DFT results

HSE06 predicts that TaMoSi4C6 (P3m1, trigonal) has a DOS near E_F (about ±0.4 eV) of 0.218 states/eV per atom.
HSE06 gives CoNi3Si8 (Pm-3m, cubic) ([110] axis strained uniaxially by -1.5%) a DOS near E_F (about ±0.4 eV) of 0.105 states/eV per atom.
WC predicts that Sr2PtI (P21/m, monoclinic) has a DOS near E_F (about ±0.4 eV) of 0.406 states/eV per atom.
mBEEF gives IrRhPt10 (I4/mmm, tetragonal) (ε_biax = +1.5% in the (001) plane) a DOS near E_F (about ±0.4 eV) of 1.441 states/eV per atom.
r2SCAN+rVV10 predicts that ordered Ta0.5Nb0.5Co3Al2 (I4/mmm, tetragonal) has a DOS near E_F (about ±0.4 eV) of 0.499 states/eV per atom and an excess enthalpy over a mechanical mixture of P4/mmm NbCo3Al2 and P4/mmm TaCo3Al2 of 0.359 meV/atom.
PBEsol gives TiAu4 (I4/m, tetragonal) a DOS near E_F (about ±0.4 eV) of 0.740 states/eV per atom and a max. Γ phonon freq. (computed cell) of 222.6 1/cm.
r2SCAN predicts that Ge4Si3C (Pm) has a DOS near E_F (about ±0.4 eV) of 0.112 states/eV per atom.
vdW-DF2 gives ordered FeSi0.75Ge0.25 (Im-3m, cubic) (remark: doubtful) a DOS near E_F (about ±0.4 eV) of 0.585 states/eV per atom.
r2SCAN predicts that Mn3WV8 (P-4m2) (remark: doubtful) has a DOS near E_F (about ±0.4 eV) of 0.939 states/eV per atom, a degree of spin polarisation around E_F of 12.10 %, a max. Γ phonon freq. (computed cell) of 421.5 1/cm, a largest atomic spin magnetic moment of 3.476 μ_B and an excess enthalpy over a mechanical mixture of Fd-3m WV2 and Fd-3m MnV2 of 17.50 meV/atom.
LAK predicts that Sc6BCSn2 (Fm-3m, cubic) has a DOS near E_F (about ±0.4 eV) of 0.328 states/eV per atom.
HISS predicts that Sc2TiZnN (P4/mmm) has a DOS near E_F (about ±0.4 eV) of 0.332 states/eV per atom.
r2SCAN+D3(BJ) predicts that Hf2VMoGa2 (P-4m2, tetragonal) has a DOS near E_F (about ±0.4 eV) of 0.614 states/eV per atom and an excess enthalpy over a mechanical mixture of P4/nmm HfVGa and P4/nmm HfMoGa of -29.38 meV/atom.
PBEsol gives Ba3Pd3Zn3AlSi2 (Cm, monoclinic) a DOS near E_F (about ±0.4 eV) of 0.575 states/eV per atom.
optB86b-vdW predicts that Sn3MoS6Se2 (P3m1) has a DOS near E_F (about ±0.4 eV) of 0.238 states/eV per atom.
PBEsol predicts that K2SrLa3Ca6 (I4mm, tetragonal) has a DOS near E_F (about ±0.4 eV) of 1.378 states/eV per atom, a polycrystalline shear modulus in the Voigt-Reuss-Hill approximation of 7.41 GPa, a Young's modulus E in the Hill approximation of 18.72 GPa, a C11 of 25.88 GPa, a C12 of 3.33 GPa and a C13 of 11.50 GPa.
PBEsol+SOC gives Ti3Zn2Cd (Cmmm, orthorhombic) a DOS near E_F (about ±0.4 eV) of 1.022 states/eV per atom, a largest atomic spin magnetic moment of 0.371 μ_B and a maximum magnitude of the site-projected orbital moment of 0.007 μ_B.